tetragonal Sr2PtTiO6 (I4/m, tetragonal), Be interstitial defect (Be_i) / r²SCAN, against HSE06's band edges / donor depth below Ec 0.62 eV / depth of the deepest CTL from the closest band edge 0.62 eV
scheelite-type erbium orthovanadate, Cu interstitial defect (Cu_i) / r²SCAN, against HSE06's band edges (remark: 4f levels left out) / donor depth below Ec 0.86 eV / depth of the deepest CTL from the closest band edge 1.95 eV
rhombohedral Sr2Zr7O16 (R-3, rhombohedral), S interstitial defect (S_i) / r²SCAN, against HSE06's band edges / donor depth below Ec 3.29 eV / acceptor level above the VBM 3.08 eV / depth of the deepest CTL from the closest band edge 2.59 eV
monoclinic SrSI (C2/m, monoclinic), N on the S site (N_S) / r²SCAN+rVV10, against HSE06's band edges / donor depth below Ec 2.65 eV / acceptor level above the VBM 1.98 eV / depth of the deepest CTL from the closest band edge 1.71 eV
monoclinic Ag2HgGeTe2S2 (C2, monoclinic), Ag interstitial (Ag_i) / a hydrogen-like model (on r²SCAN+rVV10's band mass) (remark: a hydrogen-like estimate) / donor depth below Ec 0.01 eV / depth of the deepest CTL from the closest band edge 0.01 eV
monoclinic ordered In0.5GaAl0.5O3 (C2/c, monoclinic), Co interstitial defect (Co_i) / r²SCAN, against HSE06's band edges / donor depth below Ec 0.07 eV / depth of the deepest CTL from the closest band edge 1.13 eV
4H-tin disulfide (P63mc, hexagonal), Bi on the Sn site (Bi_Sn) / r²SCAN+rVV10, against HSE06's band edges / donor depth below Ec 1.40 eV / acceptor level above the VBM 1.17 eV / depth of the deepest CTL from the closest band edge 0.98 eV / defect luminescence band maximum 0.89 eV / classical capture barrier height in the configuration coordinate diagram 0.69 eV
Ga4SnSb2Te (I-42m), interstitial Ca / a hydrogen-like model (on r²SCAN+rVV10's band mass) (remark: a hydrogen-like estimate) / donor depth below Ec 0.00 eV / depth of the deepest CTL from the closest band edge 0.01 eV
orthorhombic ordered PbZr0.4Ti0.6O3 (Pmm2, orthorhombic), Ni interstitial defect (Ni_i) / r²SCAN, against HSE06's band edges / donor depth below Ec 0.73 eV / depth of the deepest CTL from the closest band edge 1.36 eV
monoclinic bismuth disulfide (C2/m, monoclinic), Zr on the Bi site (Zr_Bi) / a hydrogen-like model (on r²SCAN+rVV10's band mass) (remark: a hydrogen-like estimate) / donor depth below Ec 0.00 eV / depth of the deepest CTL from the closest band edge 0.00 eV
tetragonal Cu2BeSnSe4 (I-4, tetragonal), Cl interstitial defect (Cl_i) / r²SCAN, against HSE06's band edges / donor depth below Ec 0.60 eV / acceptor level above the VBM 0.77 eV / depth of the deepest CTL from the closest band edge 0.60 eV
ZrSnO4 (Cmmm), interstitial Zn / a hydrogen-like model (on r²SCAN's band mass) (remark: a hydrogen-like estimate) / donor depth below Ec 0.02 eV / depth of the deepest CTL from the closest band edge 0.07 eV
beta-Ga2O3 (C2/m), interstitial As / r²SCAN, against HSE06's band edges / donor depth below Ec 1.15 eV / depth of the deepest CTL from the closest band edge 1.85 eV
orthorhombic InAsSe3 (Cmc21, orthorhombic), Se interstitial (Se_i) / r²SCAN+rVV10, against HSE06's band edges / donor depth below Ec 0.89 eV / depth of the deepest CTL from the closest band edge 0.33 eV
orthorhombic ordered Sn0.75Ge0.25O2 (Immm, orthorhombic), Mg interstitial defect (Mg_i) / a hydrogen-like model (on r²SCAN's band mass) (remark: a hydrogen-like estimate) / donor depth below Ec 0.02 eV / depth of the deepest CTL from the closest band edge 0.08 eV
monoclinic Cu2Nb8O21 (C2/m, monoclinic), Cu interstitial (Cu_i) / r²SCAN, against HSE06's band edges / donor depth below Ec 0.19 eV / depth of the deepest CTL from the closest band edge 0.22 eV